Simulation summary

Task: estimate the HSE06 hybrid DFT result for a barium substitutional on hafnium in monoclinic hafnium oxide in P2₁/c (charge -1, spin 1/2, about C1 symmetry, nucleus: O with 1 O at 2.04 Å and 4 Hf at 2.12 to 2.75 Å, with the most spin) (remark: this charge is never the stable one).
Answer: p-projected spin magnetization within the atom's PAW sphere 0.453 electrons

Task: estimate the r2SCAN meta-GGA result for a Ga atom (bonded to 4 O; to 5 O without the defect; 2.39 Å from the defect) at an O vacancy holding two H (charge +2; as one H on metal and a hydroxyl; the missing O was bonded to 3 Ga and 1 Zn; nearest metals Ga at 1.8 Å, Ga at 2.0 Å, Ga at 2.4 Å, Zn at 2.7 Å and Ga at 3.5 Å) in amorphous InGaZnO_x (In/Ga/Zn molar ratio 1/4/1) (remark: such values missed their lab check; a learned potential made the glass).
Answer: ⁷¹Ga quadrupole coupling constant (C_Q) 11.0 MHz and electric-field-gradient (EFG) asymmetry η 0.24

Task: estimate the r2SCAN+rVV10 result for the ligand transfer O* + BF3 → O-BF2* + F*, which hands F to a top Zr atom (originally bonded to 6 O) on clean m-ZrO₂(-111) (1.33 nm² cell) (remark: not checked against measurements; a higher saddle may lie on the way; the ligand ends on another atom; the saddle covers only a later part of the step).
Answer: ΔE‡ relative to the adsorbed state 0.28 eV and transition-state energy relative to the separated reactants -2.20 eV

Q: What does B3LYP-D4/C-PCM give for the fourth intermediate in the aqueous cleavage of the Si-O bond of Si(OH)3-OB(OH)3⁻ (a cluster model of borosilicate glass) by HF with HCl (3 further explicit waters, etchant at 1 mol/L, its parts already together, associative path; at this point: adduct)?
A: The Si–O(leaving group) distance is 1.935 Å, the silicon–fluorine distance in the new bond is 1.694 Å and the angle between the newly formed bond and the leaving-group bond is 178 deg.